3R-molybdenum(IV) sulfide, point defect Zn_Mo; HSE06 hybrid DFT (remark: a charge may not be stable); (−2/−3) thermodynamic transition level below the conduction band edge: 0.01 eV
interstitial hydrogen in amorphous SnO2, S3 (156-atom structural model); DD-PBE0 (remark: a learned potential made the glass; not checked against measurements); conduction band minimum minus the (+1/-1) transition level from the lowest formation energy over sites in each charge state (only the hydride included for -1): -1.04 eV; depth of the thermodynamic transition level ε(+1/-1) below the CBM, using the most stable site for each charge: -0.59 eV
Cl dopant at the O site of amorphous Ga-Zn-O with cation ratio Ga:Zn = 5:1, at an O site with original Ga–O bond lengths of 1.85, 1.85 and 1.89 Å; r2SCAN meta-GGA (remark: a learned potential made the glass; not checked against measurements; one site in one model; the ion has left its site, so it's more like an interstitial near a neutral vacancy; a lower form of another sort isn't counted); (+1/−1) thermodynamic transition level below the conduction band edge: 0.04 eV
interstitial H in amorphous In-Ge oxide (In:Ge = 5:1), 155-atom sample no. 1; r2SCAN meta-GGA (remark: a learned potential made the glass; not checked against measurements; the RPA puts such levels lower in energy; the trap may ionise in a larger cell); depth of the thermodynamic transition level ε(+1/-1) below the CBM, using the most stable site for each charge: -0.89 eV
tetragonal barium titanium oxide, point defect Cl_O, lattice site of multiplicity 1 and Wyckoff letter b, bonded to 2 Ti, bond lengths averaging 2.05 Å; HSE06 hybrid DFT (remark: the perfect host is probably unstable at 0 K; the host's gap is unsure; this method missed its lab check); (+1/0) thermodynamic transition level below the conduction band edge: 0.15 eV
one Cl atom replacing one O atom in amorphous In-Ga-Zn oxide (In:Ga:Zn atomic ratio 2:1:2), O site with Zn–O = 1.98 Å and In–O = 2.08, 2.09 Å before defect formation; HISS (remark: a learned potential made the glass; not checked against measurements; one site in one model; one of its charges may have a lower form; the ion has left its site, so it's more like an interstitial near a neutral vacancy); (+1/−1) thermodynamic transition level below the conduction band edge: -0.17 eV
an O vacancy holding one H in amorphous In-Si oxide (In:Si = 14:1), mean over sites; HSE06 (relaxed in HSE06) (remark: a learned potential made the glass; not checked against measurements; the RPA puts such levels lower in energy; some of its traps are shallow in r2SCAN, and may ionise in a larger cell; leaves out sites that trap nothing; at some sites another trap is over 1 eV lower); (+1/−1) thermodynamic transition level below the conduction band edge: -1.07 eV; +1/-1 defect level depth below the conduction band edge (positive = below E_C), after any hop to a lower-energy site in each charge state: -1.31 eV
substitutional Cl at the O site in amorphous InGaZnO4 quenched at 270 K/ps, average over sites; DD-PBE0 (remark: a learned potential made the glass; not checked against measurements; some of its traps are shallow in r2SCAN, and may ionise in a larger cell); (+1/−1) thermodynamic transition level below the conduction band edge: -0.12 eV